DFT results

* Be$_{2}$MgHg$_{2}$Se$_{3}$Te$_{2}$ in Cm, #8: PET-OMat-S (machine-learned potential) bulk modulus B 45 GPa
* Cu$_{2}$Ni$_{2}$Co$_{3}$ in R3m, #160: PET-OMat-S (machine-learned potential) bulk modulus B 177 GPa
* Co$_{9}$Fe$_{2}$Mn in P4/mmm, #123: PBEsol bulk modulus B 231 GPa
* ZrAg$_{3}$NaSe$_{2}$S$_{2}$ in Cmm2, #35: HSE06 bulk modulus B 30 GPa